Simulation summary

We ran r2SCAN meta-GGA on Sc$_5$AsS$_4$ in #71 and found that its Drude plasma energy is 5.4 eV, its square root of the mean-square Fermi velocity is 0.66 ×10⁶ m/s, its ω$_{log}$ is 18 meV, its Allen–Dynes root-mean-square phonon frequency ω$_2$ is 21 meV, its product λ⟨ω²⟩ of electron-phonon coupling strength and mean-square phonon energy is 280 meV² and its energy below which phonons contribute 50% of the EPC constant λ is 17 meV. When GdAl3(BO3)4 in R32 is calculated with r2SCAN meta-GGA, the first moment of the normalized gadolinium partial phonon density of states is 127 cm^-1, the first moment of the normalized aluminum partial phonon density of states is 418 cm^-1, the first moment of the normalized boron partial phonon density of states is 916 cm^-1 and the first moment of the normalized oxygen partial phonon density of states is 550 cm^-1. We ran r2SCAN meta-GGA on Na$_2$In$_2$SiS$_6$ in #9 and found that its n (E ∥ b) is 1.950, its index of refraction (polarization at polar angle 53° from z, azimuth 0° from x) is 2.037 and its index of refraction (polarization at polar angle 37° from z, azimuth 180° from x) is 2.128. We ran r2SCAN meta-GGA on MoZn$_7$ in #225 and found that its first moment of the normalized molybdenum partial phonon density of states is 180 cm^-1 and its first moment of the normalized zinc partial phonon density of states is 136 cm^-1. We ran r2SCAN+U on Ca$_2$MnTaO$_6$ in #11 and found that its volume per atom is 11.8 Å³ per atom. When p-type carriers in Sr$_2$AgBi in #225 is calculated with HSE06 with spin–orbit coupling, the peak thermoelectric power factor per relaxation time at room temperature for a thermopower magnitude of 100 μV/K or more is 8.2 ×10¹⁰ W/(m K² s) and the peak thermoelectric power factor per relaxation time at 600 K for a thermopower magnitude of 100 μV/K or more is 50 ×10¹⁰ W/(m K² s). We ran r2SCAN meta-GGA on Ba$_2$CrN$_3$ in #2 (300 K) and found that its lattice thermal conductivity κ$_L$ of an individual 100 nm crystallite along the a axis is 1.7 W/(m K), its κ$_L$ ∥ b (within one 100 nm grain) is 2.0 W/(m K) and its κ$_L$ along c in a single 100 nm grain is 2.1 W/(m K). When p-type carriers in IrAl$_3$ in #194 is calculated with r2SCAN with spin–orbit coupling (remark: The undoped crystal's own electrons and holes change the coefficient by 10 μV/K or more up to 10²¹ per cm³ at 300 K, up to 10²¹ at 600 K and up to 10²¹ at 900 K, and the second set's often at heavier doping and lower temperature too. Those values, of which some even have their sign reversed, hang on the overlap, and on giving electrons and holes the same relaxation time. HSE06 gives these bands no gap), the Seebeck coefficient (1e+18 cm⁻³ doping, 300 K) is -4 μV/K, the Seebeck coefficient (1e+19 cm⁻³ doping, 300 K) is -4 μV/K, the Seebeck coefficient (1e+20 cm⁻³ doping, 300 K) is -4 μV/K and the Seebeck coefficient (1e+21 cm⁻³ doping, 300 K) is -4 μV/K. We ran r2SCAN+rVV10 on ZnMnGa4Se8 in C2 (at 300 K) and found that its phonon thermal conductivity along the a axis is 5.7 W/(m K), its b-axis lattice thermal conductivity is 7.7 W/(m K) and its κ$_L$,c is 5.3 W/(m K). When Ca2BiSbO6 in R-3 is calculated with HSE06 hybrid DFT, the ε$_∞$ is 4.29, the refr. index is 2.07, the double refraction is 0.092, the R (below E$_g$) is 0.121 and the high-frequency polarizability α$_∞$ is 17.6 Å³ per formula unit. We ran r2SCAN meta-GGA on Co$_{21}$Ga$_2$B$_6$ in #225 and found that its first moment of the normalized cobalt partial phonon density of states is 212 cm^-1, its first moment of the normalized gallium partial phonon density of states is 155 cm^-1 and its first moment of the normalized boron partial phonon density of states is 497 cm^-1. We ran r2SCAN meta-GGA on BaAl$_2$Si$_2$O$_8$ in #164 (remark: has imaginary modes) and found that its lowest phonon frequency ω$_{min}$ (imaginary shown as negative) is -132 cm^-1, its maximum phonon frequency is 1258 cm^-1 and its highest LO phonon frequency at Γ is 1258 cm^-1. When TlCuAsO$_4$ in #15 (300 K) is calculated with r2SCAN meta-GGA, the median speed of heat-carrying phonons along the lowest-κ direction is 0.80 km s⁻¹ and the median phonon lifetime (heat-carrying modes, minimum-κ direction) is 6.5 ps. We ran r2SCAN+U on Sn$_2$MoO$_6$ in #136 and found that its K is 219 GPa. We ran r2SCAN with spin–orbit coupling on electrons in Li2AuIn in F-43m (remark: The undoped crystal's own electrons and holes change the coefficient by 10 μV/K or more up to 10²¹ per cm³ at 300 K, up to 10²¹ at 600 K and up to 10²¹ at 900 K, and the second set's often at heavier doping and lower temperature too. Those values hang on the overlap, and on giving electrons and holes the same relaxation time. r2SCAN can close a real gap. HSE06 gives these bands no gap) and found that its Seebeck coefficient (1e+18 cm⁻³ doping, 600 K) is -1 μV/K, its Seebeck coefficient (1e+19 cm⁻³ doping, 600 K) is -1 μV/K, its Seebeck coefficient (1e+20 cm⁻³ doping, 600 K) is -1 μV/K and its Seebeck coefficient (1e+21 cm⁻³ doping, 600 K) is 0 μV/K. When p-type carriers in AgPF$_6$ in #225 is calculated with r2SCAN with spin–orbit coupling (remark: The holes are so heavy that they may hop rather than move in bands, which the calculation assumes), the highest power factor normalised by the relaxation time at room temperature is 13 ×10¹⁰ W/(m K² s), the highest power factor normalised by the relaxation time at 600 K is 11 ×10¹⁰ W/(m K² s) and the highest power factor normalised by the relaxation time at 900 K is 8.5 ×10¹⁰ W/(m K² s). We ran r2SCAN+U on Y2MnSnO6 in R3 and found that its maximum phonon frequency is 629 cm^-1, its highest LO phonon frequency at Γ is 626 cm^-1, its first moment of the normalized phonon density of states is 322 cm^-1, its Debye temperature from the mean phonon frequency is 619 K, its largest phonon DOS gap is 10 cm^-1 and its vibrational energy at 0 K is 60.0 meV atom⁻¹. When β-Ca$_3$Al$_2$N$_4$ is calculated with r2SCAN meta-GGA, the first moment of the normalized calcium partial phonon density of states is 216 cm^-1, the first moment of the normalized aluminum partial phonon density of states is 430 cm^-1 and the first moment of the normalized nitrogen partial phonon density of states is 477 cm^-1. When Mn$_4$B$_2$S$_6$O$_{25}$ in #147 is calculated with r2SCAN+U and HSE06, the highest polar LO phonon frequency is 1455 cm^-1. We ran r2SCAN+rVV10 and r2SCAN on ZnSn$_2$Se$_4$ in #5 (remark: signs depend on the cell's orientation) and found that its piezoelectric strain constant d14 is -13.7 pC/N, its piezoelectric strain constant d16 is -8.1 pC/N, its piezoelectric strain constant d21 is 10.4 pC/N, its piezoelectric strain constant d22 is -25.4 pC/N, its piezoelectric strain constant d23 is 6.0 pC/N and its piezoelectric strain constant d25 is -12.1 pC/N. We ran r2SCAN+rVV10 on La$_4$N$_2$S$_3$ in #12 (300 K) and found that its lattice thermal conductivity κ$_L$ of an individual 100 nm crystallite along the a axis is 2.6 W/(m K), its κ$_L$ ∥ b (within one 100 nm grain) is 6.0 W/(m K) and its κ$_L$ along c in a single 100 nm grain is 3.4 W/(m K). We ran r2SCAN+U on Bi2FeO6 in P42/mnm (remark: has imaginary modes; without LO-TO splitting) and found that its ω$_{max}$(Γ) is 587 cm^-1. We ran r2SCAN+U and HSE06 on InCrSbO$_6$ in #102 (remark: signs depend on the cell's orientation) and found that its piezo constant e15 is 0.61 C/m2, its piezo constant e31 is 0.10 C/m2 and its piezo constant e33 is -0.20 C/m2. We ran r2SCAN meta-GGA on pseudobrookite-type MgTi$_2$O$_5$ (600 K) and found that its phonon thermal conductivity along the a axis is 5.6 W/(m K), its b-axis lattice thermal conductivity is 4.7 W/(m K) and its κ$_L$,c is 4.8 W/(m K).